Computed values

BiO₆Sc₂Ti (R3)
functional: CHGNet 0.3.0 (machine-learned potential)
lowest q = 0 optical phonon frequency ν_opt (minus sign if imaginary): 92.80 1/cm